First-principles data

Task: estimate the r2SCAN with HSE06 band edges result for Sn_Mg in olivine-type Mg2S4Sn (4a (0, 0, 0)) (remark: further charges may be stable).
Answer: transition level above valence band (+2/+1) 1.53 eV, transition level below conduction band (+2/+1) 1.71 eV, transition level above valence band (+1/0) 1.75 eV and transition level below conduction band (+1/0) 1.49 eV